Calculated properties

With r²SCAN+rVV10, we obtain for lanthanum-doped tetragonal Hf0.5Zr0.5O2 (space group P42/nmc) with La on 18.8% of its cation sites and compensating vacancies on 4.69% of its O sites (zero stress, one Hf13Zr13La6O61 special quasirandom structure (SQS)) (remark: not checked against measurements; the tetragonal cell is distorted, and is tetragonal only on average; nearer to cubic than to tetragonal) a shortest edge of the pseudocubic cell of 5.188 Å, a middle edge of the pseudocubic cell of 5.193 Å and a longest edge of the pseudocubic cell of 5.204 Å.

Calculations on a Zn atom (neighbours O at 1.90, 1.93 and 1.99 Å; H at 1.72 Å; nearest metal Zn at 3.17 Å; 1.72 Å from the defect) at interstitial H (charge 0; as H on metal; nearest metals Zn at 1.7 Å, Zn at 1.8 Å, Ga at 2.9 Å, In at 3.0 Å and Zn at 3.1 Å) in amorphous oxide with a metal composition of In:Ga:Zn = 5:1:6 with r²SCAN (remark: a learned potential made the glass; the structure isn't a minimum in HSE06; this form is never the stable one in HSE06) yield a net s spin on the atom (in its PAW sphere) of -0.007 electrons, a net p spin on the atom (in its PAW sphere) of 0.016 electrons and a net d spin on the atom (in its PAW sphere) of 0.047 electrons.

With PBEsol + Boltzmann transport with a constant relaxation time, we obtain for HfSiW [Pnma] (r2SCAN-relaxed structure, b < a < c) (remark: the same calculation in r2SCAN missed its lab check on Hall coefficients for a constant mean free path; a component's sign depends on the scattering that is assumed) an ordinary weak-field Hall coefficient at 295 K (negative if electron-like) (field along a) of -1.57 ×10⁻¹⁰ m³/C, an ordinary weak-field Hall coefficient at 295 K (negative if electron-like) (field along b) of -5.95 ×10⁻¹⁰ m³/C, an ordinary weak-field Hall coefficient at 295 K (negative if electron-like) (field along c) of -1.08 ×10⁻¹⁰ m³/C and an ordinary weak-field Hall coefficient at 295 K (negative if electron-like) (averaged over directions) of -2.87 ×10⁻¹⁰ m³/C.

Calculations on the reaction Mo(CH2CHCH2)Cp(CO)2(g) + 9 H2O2(g) → Mo(s) + 10 CO2(g) + 14 H2(g) with optB88-vdW//rev-vdW-DF2 (remark: this method missed its lab check, putting depositions too far uphill) yield an electronic reaction energy of -24.06 eV, a reaction free energy with each gas at 1 bar (200 °C) of -34.40 eV, a reaction free energy with each gas at 1 bar (300 °C) of -36.01 eV and a reaction free energy with each gas at 1 bar (400 °C) of -37.63 eV.

With HSE06-D3(BJ)//r²SCAN+rVV10, we obtain for an inhibitor layer of tris(dimethylamino)(methyl)silane (bound by SiMe(NMe2)3 + H* → SiC5H15N2* + C2H7N) on methylated a-SiO2 (SiOCH model) with 2.8 Si-CH3 and 1.4 OH per nm² (lateral cell area: 1.45 nm²) (remark: r2SCAN+rVV10 missed its lab check on layers' densities and losses; another form might fill its gaps; one patch of a glass that a learned potential made; the slab may have a lower form) a saturation coverage (until sites run out or further molecules gain over 0.5 eV less than the first) of 0.7 molecules per nm².

With PBEsol (partly with r²SCAN force constants) + T-matrix and Boltzmann transport, we obtain for a Li atom occupying a C lattice site in 4H-CSi (4H polytype, Li displaced from the quasi-cubic C site into a vacancy-interstitial-like configuration, q = -1, defect density 1e20 cm^-3, without phonon-carrier scattering) (remark: the same calculation in r2SCAN missed its lab check on dopants that give free carriers; the defect's scattering is probably a little low; from a small supercell, whose images affect the defect strongly) a mean phonon-defect scattering rate from the force-constant change alone (2 THz) of 0.53 ns⁻¹, a mean phonon-defect scattering rate from the force-constant change alone (3 THz) of 3.0 ns⁻¹, a mean phonon-defect scattering rate from the force-constant change alone (4 THz) of 12 ns⁻¹, a mean phonon-defect scattering rate from the force-constant change alone (6 THz) of 170 ns⁻¹, a mean phonon-defect scattering rate from the force-constant change alone (8 THz) of 180 ns⁻¹ and a mean phonon-defect scattering rate from the force-constant change alone (12 THz) of 200 ns⁻¹.

With HSE06 on r²SCAN+rVV10 geometries, we obtain for a free-standing (100) film of 6 cation layers cut from antipolar orthorhombic (Pbca) ZrO2 (indexed on a 10.1 × 5.3 × 5.1 Å cell, with 1 × (O replaced by NH) on each face per 27 Å² cell) (remark: not checked against measurements; sensitive to the arrangement of H) a magnitude of the difference between its faces' vacuum levels of 0.00 eV and a change in ionisation energy from the bare film (from the bulk band edge, mean of both faces) of -0.85 eV.

Calculations on a C atom (bonded to H, 2 C and Co; one of 9 alike) of intact adsorbed CoCp2 on Ru(0001) with one hcp-bound O atom per four top-layer Ru atoms (2×2 periodicity) (adsorbate coverage of 0.99 per nm²) with PBEsol ΔSCF on r²SCAN+rVV10 geometries (remark: not checked against measurements; the hole is probably overscreened in this small cell) yield a core-level C 1s binding-energy shift (relative to C bonded to 4 H in gaseous CH4, after adding the adsorbate-free surface's work function) of -0.20 eV.

Calculations on gaseous IrF2 (name: iridium difluoride) with PBE0-D3(BJ)//ωB97X-D3(BJ) (remark: not checked against measurements) yield a vertical ionization energy of 10.53 eV, an adiabatic ionization energy of 10.46 eV and an adiabatic electron affinity of 2.55 eV.

Calculations on the N2H4 adsorption complex on O-terminated TiN(111), with the O overlayer continuing the N sublattice at 1 ML and one third of its atoms bonded to H (undissociated, 1.08 molecules/nm²) with r²SCAN+rVV10 (remark: an idealized termination; at best metastable, as a reacted form is lower in r2SCAN+rVV10) yield a shortest hydrogen bond (O-H···N, from the surface's H to the acceptor) of 1.46 Å, a largest change in N-H bond length on adsorption of 0.010 Å and a largest change in N-N bond length on adsorption of 0.003 Å.

Calculations on BCl3 adsorbed on amorphous Si3N4 film surface with NH2 and NH site densities of 4.3 and 4.3 nm⁻², respectively (1.16 nm² surface unit cell, gas-phase pressure of 10 Pa) with transition-state theory on rev-vdW-DF2//r²SCAN+rVV10 (remark: not checked against measurements; includes a surface proton's move; one patch of a glass that a learned potential made; the slab has a lower form) yield a log10 of the equilibrium fractional coverage by the intact molecule, ignoring reactions (250 °C) of 0.0.

Calculations on the reaction Al (adatom) + As (top layer) → Al (top layer) + As (adatom) (an adatom's exchange into the top layer) on clean Si(001)-(2×1) with a top layer of As (2.36 nm² slab cell) with RPBE//r²SCAN+rVV10 (remark: not checked against measurements) yield a reaction energy of 0.33 eV.